Within DFT (LDA), Sn3SSe2 (space group P-3m1) (at 3 GPa) is found to have a calculated bandgap of 0.0 eV. Within DFT (r2SCAN), Al₂InN₅Sc₂ (space group No. 44) (Imm2 ordering, 37% unlike pairs) is found to have a unit cell dimension a of 3.064 Å, a cell parameter along the b axis of 4.439 Å, a unit-cell edge length c of 15.41 Å, a theoretical density of 5.208 g/cm³ and a mean nearest-neighbour (NN) spacing of 2.116 Å. HfGeO4 (space group Cmmm) was studied in HSEsol, where its calculated E_g^dir equals 3.198 eV. ordered AlP₀.₅As₀.₅ (space group No. 160) was studied in DFT (r2SCAN), where its minimum optical phonon frequency ω_min at the Γ point (imaginary modes negative) equals 96.33 cm^-1. Within HSE06@PBE, InGaAl2N4 (space group P-42m) (+1.5% biaxial strain in the (100) plane) is found to have a calculated E_g^dir of 3.091 eV. Within SCAN, Cd₂MgMn₃Te₆ (space group No. 123) is found to have a net spin moment of 1.2 Bohr magnetons per atom. Co₃Fe (space group No. 221) was studied in MACE-MPA-0 (machine-learned potential), where its polycrystalline P-wave velocity equals 4.949 km s⁻¹, its aggregate shear-wave velocity V_S equals 2.349 km s⁻¹ and its Debye temperature from elastic wave velocities equals 350.5 K. Within WC, Ba₂CaO₉Ti₃ (space group No. 38) (remark: doubtful: it includes the strain energy of another functional's geometry) is found to have a heat of formation of -3.2 eV atom⁻¹. Within HSE06@PBE, CsBC7 (space group Amm2) is found to have a calculated E_g^dir of 0.676 eV. Within BLYP, ordered In₀.₅Al₀.₅N (space group No. 160) is found to have an average volume per atom of 14 Å³ per atom. Within WC, hcp Pb (space group P63/mmc) is found to have an average DOS within approximately ±0.2 eV of the Fermi level of 0.546 states/eV per atom. Si3GeO8 (space group Pmmm) (+0.5% uniaxial strain along [100]) was studied in DFT (r2SCAN), where its calculated bandgap equals 4.8 eV. Within DFT (r2SCAN), N₂TiV (space group No. 25) is found to have a theoretical density of 5.757 g/cm³, a mean nearest-neighbour (NN) spacing of 2.082 Å, a unit cell dimension a of 2.663 Å, a cell parameter along the b axis of 2.817 Å, a unit-cell edge length c of 4.877 Å and a ⟨d⟩ from the Ti site to its 6 NNs of 2.117 Å. Within r²SCAN+rVV10, Se₄SnV (space group No. 10) (remark: doubtful: it includes the strain energy of another functional's geometry) is found to have a heat of formation of -0.6 eV atom⁻¹. Within PET-OMAD-S (machine-learned potential), AgO₃Sb (space group No. 148) (with the lattice vectors of KSbO₃) is found to have a C11 of 58.09 GPa, a C12 of -15.31 GPa, a C13 of -89.63 GPa, a C33 of -84.08 GPa and a C44 of -24.82 GPa. Within DFT (PBEsol), CLi₆S (space group No. 187) is found to have a theoretical density of 1.454 g/cm³ and a minimum first-shell coordination distance d_min of C of 2.075 Å.